formula, space group, system, method, largest spin moment on one atom [μB]
cubic NiMoSi(110) surface, "F-43m, #216", 4.0 Å thick layer, r²SCAN, 0.000